Calculated properties

In4AlP3As2 (R3m) (-1.6% biaxial strain in the (0001) plane) was studied in DFT-PBE, where its unit-cell parameter a equals 4.146 Å, its c-axis lattice parameter equals 52.05 Å, its ρ equals 4.688 g/cm³, its mean nearest-neighbour distance equals 2.522 Å, its shortest P–neighbor distance in the first coordination shell equals 2.375 Å and its longest P–neighbour distance in the first coordination sphere equals 2.572 Å.
Within DFT-PBEsol, monoclinic InGa5N4As2 (Cm) (-1.5% uniaxial strain parallel to [010]) is found to have a unit-cell parameter a of 13.05 Å, a b of 3.445 Å, a c-axis lattice parameter of 8.388 Å, a ρ of 6.123 g/cm³, a mean nearest-neighbour distance of 2.051 Å and a shortest Ga–neighbor distance in the first coordination shell of 1.929 Å.
Within DFT-PBEsol, tetragonal lanthanum nickel titanium oxide La2NiTi3O10 (I-4m2) (-1.5% biaxial strain parallel to (110)) is found to have a unit-cell parameter a of 3.779 Å, a c-axis lattice parameter of 25.41 Å, a ρ of 5.859 g/cm³, a mean nearest-neighbour distance of 1.965 Å, a shortest O–neighbor distance in the first coordination shell of 1.813 Å and a longest O–neighbour distance in the first coordination sphere of 1.944 Å.
tetragonal scandium indium nitride Sc3InN4 (I4/mmm) (+2% biaxial strain parallel to (001)) was studied in DFT-PBEsol, where its unit-cell parameter a equals 4.601 Å, its c-axis lattice parameter equals 8.941 Å, its ρ equals 5.364 g/cm³, its mean nearest-neighbour distance equals 2.214 Å, its shortest N–neighbor distance in the first coordination shell equals 2.158 Å and its longest N–neighbour distance in the first coordination sphere equals 2.312 Å.
Within DFT-PBE, rhombohedral niobium manganese cobalt antimonide Nb2MnCoSb2 (R3m) is found to have a unit-cell parameter a of 4.241 Å, a c-axis lattice parameter of 20.57 Å, a ρ of 8.444 g/cm³, a mean nearest-neighbour distance of 2.554 Å, a shortest Nb–neighbor distance in the first coordination shell of 2.488 Å and a longest Nb–neighbour distance in the first coordination sphere of 2.995 Å.
tetragonal Na2MnP2O8 (P4bm) was studied in PBE+U, where its unit-cell parameter a equals 8.258 Å and its c-axis lattice parameter equals 5.024 Å.
Within DFT-PBEsol, IrNi7Si8 (Cm) (at 6 GPa) is found to have a unit-cell parameter a of 10.28 Å, a b of 6.604 Å, a c-axis lattice parameter of 5.589 Å, a ρ of 7.247 g/cm³, a mean nearest-neighbour distance of 2.268 Å and a shortest Si–neighbor distance in the first coordination shell of 2.228 Å.
cubic intermetallic V6FeAu (Pm-3) was studied in DFT-PBEsol, where its unit-cell parameter a equals 4.703 Å, its ρ equals 8.915 g/cm³, its mean nearest-neighbour distance equals 2.344 Å, its shortest Fe–neighbor distance in the first coordination shell equals 2.606 Å and its longest Fe–neighbour distance in the first coordination sphere equals 2.606 Å.
Within PBE+D3(BJ), trigonal InGaSeS (P3m1) (at 1 GPa) is found to have a unit-cell parameter a of 3.784 Å, a c-axis lattice parameter of 15.84 Å, a ρ of 4.997 g/cm³, a mean nearest-neighbour distance of 2.499 Å, a shortest In–neighbor distance in the first coordination shell of 2.508 Å and a longest In–neighbour distance in the first coordination sphere of 2.610 Å.
Within DFT-PBEsol, orthorhombic ZnSiO3 (Ibam) (+1.5% biaxial strain parallel to (001)) is found to have a unit-cell parameter a of 9.512 Å, a b of 11.11 Å, a c-axis lattice parameter of 5.448 Å, a ρ of 3.263 g/cm³, a mean nearest-neighbour distance of 1.702 Å and a shortest O–neighbor distance in the first coordination shell of 1.641 Å. Experimentally, unstrained ZnSiO3 (ilmenite, R-3) has a density of 5.253 g/cm³ (X-ray density, powder X-ray diffraction).
cubic bismuth cobalt fluoride BiCo3F12 (Im-3m) was studied in PBE+U, where its unit-cell parameter a equals 8.074 Å.
TiSi2O6 (C2) was studied in DFT-PBE, where its unit-cell parameter a equals 9.473 Å, its b equals 5.050 Å, its c-axis lattice parameter equals 5.764 Å, its ρ equals 2.410 g/cm³, its mean nearest-neighbour distance equals 1.653 Å and its conventional-cell β equals 91.17 °.